Calculations on Ca2CuGe3 in P6/mmm with DFT-r2SCAN yield a lightness (L*) of 72, a CIE 1976 a* coordinate of -3, a CIELAB b* (+ yellow, − blue) of -7 and a CIELAB chroma C* of 7. Calculations on Al3 Ca3 Ge2 Pd1 in P-62m, No. 189 with DFT-r2SCAN yield a lightness (L*) of 79, a CIE 1976 a* coordinate of -8, a CIELAB b* (+ yellow, − blue) of 5 and a CIELAB chroma C* of 9. Calculations on Au6 Pd1 Sn1 in P-6m2, No. 187 with DFT-r2SCAN yield a lightness (L*) of 85, a CIE 1976 a* coordinate of 1, a CIELAB b* (+ yellow, − blue) of 9 and a CIELAB chroma C* of 9. Calculations on Al2 Pd8 Pt1 in C2/m, No. 12 with DFT-r2SCAN yield a lightness (L*) of 84, a CIE 1976 a* coordinate of 0.00, a CIELAB b* (+ yellow, − blue) of 4 and a CIELAB chroma C* of 4. With DFT-r2SCAN, we obtain for Au12 Ca2 Zn5 in R-3m, No. 166 a lightness (L*) of 90, a CIE 1976 a* coordinate of -2, a CIELAB b* (+ yellow, − blue) of 11 and a CIELAB chroma C* of 12. With DFT-r2SCAN, we obtain for Co1 Pt2 in Immm, No. 71 a lightness (L*) of 86, a CIE 1976 a* coordinate of 2, a CIELAB b* (+ yellow, − blue) of 3 and a CIELAB chroma C* of 4. With DFT-r2SCAN, we obtain for Sr2Ni2Ga3 in C2/m a lightness (L*) of 75, a CIE 1976 a* coordinate of 0.00, a CIELAB b* (+ yellow, − blue) of 1 and a CIELAB chroma C* of 1. Calculations on As3 Rh4 Sc1 Sr2 in P-4m2, No. 115 with DFT-r2SCAN yield a lightness (L*) of 72, a CIE 1976 a* coordinate of 5, a CIELAB b* (+ yellow, − blue) of -2 and a CIELAB chroma C* of 5. With DFT-r2SCAN, we obtain for Ni5Zn6 in Immm a lightness (L*) of 80, a CIE 1976 a* coordinate of 0.00, a CIELAB b* (+ yellow, − blue) of 16 and a CIELAB chroma C* of 16. Calculations on Mg5NiCu4 in P4/mmm with DFT-r2SCAN yield a lightness (L*) of 89, a CIE 1976 a* coordinate of -2, a CIELAB b* (+ yellow, − blue) of 0.00 and a CIELAB chroma C* of 2. With DFT-r2SCAN, we obtain for Ga1 Mg3 Sr2 in R-3m, No. 166 a lightness (L*) of 86, a CIE 1976 a* coordinate of -1, a CIELAB b* (+ yellow, − blue) of 13 and a CIELAB chroma C* of 13. Calculations on La3 Rh2 in R-3c, No. 167 with DFT-r2SCAN yield a lightness (L*) of 75, a CIE 1976 a* coordinate of 0.00, a CIELAB b* (+ yellow, − blue) of 1 and a CIELAB chroma C* of 1. Calculations on Ba3Pd4Zn4 in I-43m with DFT-r2SCAN yield a lightness (L*) of 73, a CIE 1976 a* coordinate of 0.00, a CIELAB b* (+ yellow, − blue) of 1 and a CIELAB chroma C* of 1. With DFT-r2SCAN, we obtain for As1 Au1 Cu2 S4 in I-42m, No. 121 a lightness (L*) of 62, a CIE 1976 a* coordinate of -1, a CIELAB b* (+ yellow, − blue) of -8 and a CIELAB chroma C* of 8. Calculations on LiY2AlO in P4/mmm with DFT-r2SCAN yield a lightness (L*) of 72, a CIE 1976 a* coordinate of 1, a CIELAB b* (+ yellow, − blue) of 5 and a CIELAB chroma C* of 5. With DFT-r2SCAN, we obtain for Pu2AsS in R-3m a lightness (L*) of 65, a CIE 1976 a* coordinate of -4, a CIELAB b* (+ yellow, − blue) of 6 and a CIELAB chroma C* of 7.